Computed values

Task: estimate the r2SCAN meta-GGA result for interstitial lithium atom at a 90° Shockley partial dislocation in cubic Ge (germanium) (Fd-3m) (Burgers vector 1/6⟨112⟩, line along ⟨110⟩, glide plane (111), core structure: glide set, with the double-period reconstruction, one defect per 16.1 Å of line).
Answer: distance from Li to its nearest atom (in the bulk, charge +1) 2.54 Å and Löwdin charge of Li (in the bulk, charge +1) 0.75 e

Q: What does LAK give for tetragonal Ba5Pb3 (I4/mcm) (r2SCAN structure) (remark: the structure isn't fully relaxed)?
A: The ballistic conductance per area (across the (001) plane) is 0.0330 ×10¹⁵ S/m², the ballistic conductance per area (across the (100) plane) is 0.0724 ×10¹⁵ S/m², the ballistic conductance per area (across the (110) plane) is 0.0742 ×10¹⁵ S/m², the ballistic conductance per area (across the (101) plane) is 0.0680 ×10¹⁵ S/m² and the ballistic conductance per area (across the (111) plane) is 0.0714 ×10¹⁵ S/m².